With revPBE, we obtain for B11 TiAg (biaxially strained by -1.5% in the (001) plane) (remark: doubtful) an average electron speed at the Fermi level of 2.530 10⁵ m/s and an E(ε) − E(0) of 3.055 meV per atom.